DFT results

Compound & Space group & System & Method & Remark & Result \\
\hline
PtNi2 & P-3m1 & - & GGA-PBE & - & average DOS within approximately ±0.4 eV of the Fermi level 1.450 states/eV per atom; spin polarisation near the Fermi level -63.42 %; largest single-site spin moment (m$_{max}$) 0.755 μB \\
TaWMoN$_3$ & #156 & $\mathrm{V_{W}}^{0}$, 24-atom cell & revTPSS & - & average DOS within approximately ±0.4 eV of the Fermi level 0.259 states/eV per atom \\
CaScPt$_4$ & #216 & - & GGA-PBEsol & - & average DOS within approximately ±0.4 eV of the Fermi level 0.681 states/eV per atom \\
SrScIr4 & F-43m & - & GGA-PBE & - & average DOS within approximately ±0.4 eV of the Fermi level 0.757 states/eV per atom \\
TiCo$_2$NiSi$_5$ & #44 & $\mathrm{Zr_{Ti}}$, 1 in 4 & r²SCAN & - & average DOS within approximately ±0.4 eV of the Fermi level 0.361 states/eV per atom \\
TiSeS & #164 & $\mathrm{Cl_{S}}$, 1 in 8 & PBE+D3(BJ) & doubtful & average DOS within approximately ±0.4 eV of the Fermi level 0.361 states/eV per atom \\
MoRu$_2$Al & #225 & - & DFT-LDA & - & average DOS within approximately ±0.4 eV of the Fermi level 0.760 states/eV per atom \\
molybdenum mononitride (MoN) & #194 & - & GGA-PBEsol & - & average DOS within approximately ±0.4 eV of the Fermi level 0.401 states/eV per atom \\
güggenite (MgCu$_2$O$_3$) & - & - & GGA-PBEsol & - & average DOS within approximately ±0.4 eV of the Fermi level 0.354 states/eV per atom \\
SnNbS$_4$ & #156 & $\mathrm{Al_{Nb}}$, 1 in 4 & rev-vdW-DF2 & - & average DOS within approximately ±0.4 eV of the Fermi level 0.236 states/eV per atom \\
rutile vanadium dioxide & - & $\mathrm{Bi_{V}}$, 12.5% Bi & GGA-PBEsol & - & average DOS within approximately ±0.4 eV of the Fermi level 0.443 states/eV per atom; spin polarisation near the Fermi level 70.28 %; net spin magnetisation per cell 5.998 μB; largest single-site spin moment (m$_{max}$) 1.026 μB \\
Zr$_2$TiNiSi$_4$ & #6 & $\mathrm{Ga_{Si}}$ (10-fold site), 25% Ga & WC & - & average DOS within approximately ±0.4 eV of the Fermi level 0.548 states/eV per atom \\
TaNbC$_2$ & #166 & - & GGA-PBE & - & average DOS within approximately ±0.4 eV of the Fermi level 0.336 states/eV per atom \\
Ti$_8$Si$_7$Ge & #10 & - & GGA-PBEsol & - & average DOS within approximately ±0.4 eV of the Fermi level 0.595 states/eV per atom \\
Si$_4$C$_3$Ge & #38 & $\mathrm{B_{C}}$ (site 1 of 2), 16.7% B & MS2 & - & average DOS within approximately ±0.4 eV of the Fermi level 0.088 states/eV per atom \\
In$_2$BAs$_3$ & #156 & under +3% of biaxial strain in the (0001) plane (on the ordered crystal's own axes) & RPBE+D3 & - & average DOS within approximately ±0.4 eV of the Fermi level 0.084 states/eV per atom \\